First-principles data

Task: estimate the HSE06+D3 result for ZnTiN2 in P3m1.
Answer: calculated direct band gap 2.57 eV, mass density 5.73 g/cm³ and formation energy ΔEcp relative to the most competing phases 19 meV/atom